DFT results

Q: What does DFT (LDA) give for Ag24FeSn7 in Imm2 (remark: the magnetic order is undecided)?
A: The magnetic moment per atom is 0.1 μB/atom.

Q: What does r²SCAN+U give for BeCo4Mg3O32P8Sr4 in P1?
A: The magnetic moment per atom is 0.0 μB/atom.

Q: What does DFT (r2SCAN) give for Mo3Re2C in P4132?
A: The magnetic moment per atom is 0.0 μB/atom.

Q: What does hybrid DFT (HSE06) give for Ba6Na2Nb2O17P2 in P-3m1?
A: The magnetic moment per atom is 0.0 μB/atom.